Simulation summary

| formula | symmetry | system | functional | remark | result |
|---|---|---|---|---|---|
| K2CaCdBi2 | P-4m2, No. 115 | - | PBEsol+D3(BJ) | - | theoretical smallest direct gap 0.162 eV |
| Ba2GeSe4 | Ama2, No. 40 | -2.4% biaxial strain in the (001) plane | DFT-HSE06 | - | theoretical smallest direct gap 2.781 eV |
| Mg6SO3Se2 | P1 | +3% biaxial strain in the (100) plane, other dimensions held | DFT-HSE06 | - | theoretical smallest direct gap 2.584 eV |
| ordered TcAs1.5P2.5 | P1, No. 1 | - | DFT-PBEsol | doubtful: the gap is so narrow that the bands may be crossed or inverted | theoretical smallest direct gap 0.310 eV |
| K2WO2F4 | C2/m, No. 12 | - | r²SCAN0+SOC | - | theoretical smallest direct gap 5.337 eV |
| RbCaIrH6 | F-43m, No. 216 | - | N12 | - | theoretical smallest direct gap 3.126 eV |
| Ba3AsBr3 | Pm-3m, No. 221 | on the lattice of Sr3AsBr3 | DFT-HSE06 | - | theoretical smallest direct gap 1.109 eV |
| CuHg2ScSe4 | I-4, No. 82 | - | evGW@r²SCAN | - | theoretical smallest direct gap 1.193 eV |
| BaPbS2 | Pm, No. 6 | - | DFT (LDA) | - | theoretical smallest direct gap 1.235 eV |
| C6Br4O6Ru2 | C2/m | at 0.5 GPa | optB88-vdW | - | theoretical smallest direct gap 2.198 eV |
| Si3Ge2Sn | P3m1, No. 156 | -2.4% uniaxial strain along [0001], other dimensions held | DFT-HSE06 | - | theoretical smallest direct gap 0.555 eV; E(ε) − E(0) 7.301 meV atom⁻¹; uniaxial stress (+ tensile, − compressive) -4.325 GPa |
| Na2AcLaSe4 | P2/m, No. 10 | on the lattice of Na2AcYSe4 | DFT-r2SCAN | - | theoretical smallest direct gap 2.537 eV |